First-principles data

1. cubic tricobalt tetraoxide, +3.6% shear strain between [001] and [110]: MACE-MPA-0 (machine-learned potential) energy relative to the unstrained cell 2.335 meV/atom, shear stress 2.070 GPa
2. Sr2MgReO6 (Fm-3m), +6.75% shear strain between [001] and [110]: PET-OMat-S (machine-learned potential) energy relative to the unstrained cell 8.179 meV/atom, shear stress 4.710 GPa
3. double perovskite Ba2ScNbO6, +1.6% biaxial strain in the (001) plane: DFT (PBEsol) energy relative to the unstrained cell 6.631 meV/atom, mean in-plane stress, positive in tension 4.942 GPa
4. Na2MgSe2 (Ibam), +2.4% uniaxial strain along [001]: PBEsol+D3(BJ) energy relative to the unstrained cell 1.437 meV/atom, uniaxial stress, positive in tension 0.851 GPa
5. alpha-gallium orthophosphate, +2.4% biaxial strain in the (0001) plane, other dimensions held: DFT (PBE) energy relative to the unstrained cell 2.937 meV/atom, mean in-plane stress, positive in tension 1.793 GPa
6. TlScF4 (P4/mmm), +1% uniaxial strain along [001]: DFT-LDA energy relative to the unstrained cell 0.244 meV/atom, uniaxial stress, positive in tension 0.908 GPa
7. B1 tantalum monocarbide, +3% uniaxial strain along [001]: r2SCAN meta-GGA (remark: doubtful) energy relative to the unstrained cell 21.26 meV/atom
8. brookite titania, +5.4% shear strain between [010] and [001]: DFT (PBE) energy relative to the unstrained cell 6.916 meV/atom, shear stress 3.700 GPa